Formula	Symmetry	System	Method	Remark	Result
Nb4C3	R-3m	(11-20) facet, 4.7-Å-thick slab	GGA-PBEsol	-	work function 3.8 eV
ordered HgS0.5Se0.5	P3m1	point defect Bi(S) (site 1 of 2), 1-in-8 replacement	GGA-PBEsol	doubtful: the moment doesn't fit the electron count, so bands are partly filled on this k-mesh	total spin moment per cell 0.665 μ_B; largest on-site spin moment 0.097 μ_B
zinc blende iron mononitride	-	-	GGA-PBE	doubtful	enthalpy of formation -0.1 eV atom⁻¹
MgCdZn2S4	P3m1	-	PET-MAD-S 1.6 (machine-learned potential)	-	atomic volume 22 Å^3/atom
WVO4	Cmmm	(0 1 0) facet, 13.7-Å-thick slab	GGA-PBE	-	net spin moment 0.4 μB/atom
Ta2Ga3Ag3	P-4m2	-	GGA-PBE	doubtful: the cell and its end members may not have kept one structure	energy of mixing ΔE_mix (reference states: TaGa3 and TaAg3, both in space group I4/mmm) 122.7 meV/atom
LaB4C2	P4/mmm	point defect v(B)^{0}, simulation box of 28 atoms	DFT-LDA	-	mean density of states in a window of roughly ±0.4 eV centred on E_F 0.253 states/eV per atom
Mg5Cd2Se7	Immm	-	PET-OMat-S (machine-learned potential)	-	enthalpy of formation -1.0 eV atom⁻¹
SnSi3O8	C2	-	BLYP	-	average electron effective mass 0.75 m₀
BaCaMoWO8	I-4	-	GGA-PBEsol	doubtful	directionally averaged hole effective mass (harmonic mean) 2.529 m₀
ordered Hg0.5Zn0.5Te	R3m	point defect Au(Zn), 1-in-7 replacement	PET-MAD-S 1.6 (machine-learned potential)	-	energy of substitution 1.3 eV
In3Al3SbP2As3	P31m	(10-10) facet, 12.4-Å-thick slab	r²SCAN	-	VBM depth below vacuum 5.3 eV
MgZnSSe	P3m1	-	GGA-PBE	-	a-axis lattice constant 8.067 Å; lattice parameter c 19.91 Å
InAl2N3	P3m1	-	r²SCAN	-	a-axis lattice constant 3.241 Å; lattice parameter c 15.90 Å
Ga3AsSb2	I-4m2	(1 0 0) facet, 6.3-Å-thick slab	HSE	-	VBM depth below vacuum 5.0 eV
FeNiB2	Pmn21	(010) surface, 15.3 Å film	GGA-PBEsol	doubtful	mean nearest-neighbour (NN) spacing 1.946 Å; vertical distance between the film's topmost and bottommost nuclei 14.15 Å; min. internuclear distance 1.809 Å